First-principles data

[r²SCAN] Sc6SiP2Se3 in C2/m: interband ε2 (3 eV) = 8.4, interband ε2 (5 eV) = 8.9
[r²SCAN] La5Ge4 in Pnma: magnetic moment = 0.10 μB per atom
[r²SCAN+rVV10] C10H8BCl2N2 in P-1: electrons per atom (filled shells, N 2p) = 3.0, band centre from the valence band top (filled shells, N 2p) = -7.34 eV, electrons per atom (filled shells, Cl 3p) = 5.3, band centre from the valence band top (filled shells, Cl 3p) = -4.71 eV
[r²SCAN] BaFe2In9 in P6/mmm: largest spin moment within a sphere = 2.33 μB
[r²SCAN] Sc4HfPt5 in P4/mmm: absorption of a small sphere in water (400 to 700 nm) = 32 μm²/μm³, absorption of a small sphere in water (700 to 1350 nm) = 5.5 μm²/μm³
[r²SCAN] Ca2Ru2Si2B in C2/m: quadrupole coupling size (Ru) = 64.4 MHz, highest NQR line (Ru) = 18.8 MHz, field gradient Vzz (Si) = 4.13 ×10²¹ V/m², field gradient's asymmetry (Si) = 0.88, field gradient Vzz (B) = -1.84 ×10²¹ V/m², field gradient's asymmetry (B) = 0.33
[r²SCAN] Ca5CuAg2 in Pbam: absorption of a small sphere in water (400 to 700 nm) = 55 μm²/μm³, absorption of a small sphere in water (700 to 1350 nm) = 4.6 μm²/μm³
[r²SCAN] Rh2PtZn3 in P-3m1: resistivity times mean free path along worst axis = 12.9 ×10⁻¹⁶ Ω m²
[r²SCAN+U] NiGeTaO6 in P42nm: volume = 10.2 Å³ per atom
[r²SCAN+rVV10] Ge(BF4)2 in C2: volume = 11.6 Å³ per atom
[r²SCAN] ZnSnGe2O6 in C2/c: volume = 14.6 Å³ per atom
[HSE06] CsRhMo2O8 in C2/m: calculated least direct gap = 3.17 eV, calculated band gap with spin-orbit coupling = 3.01 eV
[r²SCAN] Pd2AuSi4 in R-3m: mean Bader basin volume (Pd) = 18.2 Å³, mean Bader basin volume (Au) = 21.6 Å³, mean Bader basin volume (Si) = 14.1 Å³
[r²SCAN+U+rVV10 shifted to the HSE06 gap] Na2MnCl4 in Cmmm: refractive index at 589 nm (along a) = 1.66, refractive index at 589 nm (along b) = 1.67, refractive index at 589 nm (along c) = 1.68
[r²SCAN] Rb3TiF7 in P4/mbm: mean Bader basin volume (Rb) = 25.6 Å³, mean Bader basin volume (Ti) = 6.4 Å³, mean Bader basin volume (F) = 15.8 Å³
[r²SCAN+rVV10] C18H12Br2O2 in P21: distance to the next valence band = 0.00 eV